Simulation summary

B2 CoAl (No. 221) was studied in SevenNet-l3i5 (machine-learned potential), where its shear modulus (VRH average) equals 86.69 GPa, its Hill-averaged Young's modulus equals 224.6 GPa, its single-crystal elastic constant C11 equals 257.8 GPa, its single-crystal elastic constant C12 equals 145.3 GPa, its single-crystal elastic constant C44 equals 115.9 GPa and its Poisson's ratio (Hill) equals 0.295. In the lab, it shows a Young's modulus of 294 GPa (B2).
Within optB88-vdW, BiSbO2Te2 (No. 65) (at 3 GPa) is found to have a volume per atom of 24 Å^3/atom.
Within r2SCAN+rVV10, La2MgSnO6 (No. 225) (at 10 GPa) is found to have a theoretical band-gap energy of 3.7 eV.
In2AlN3 (No. 156) was studied in PET-OMAD-S (machine-learned potential), where its bulk elastic modulus equals 148 GPa.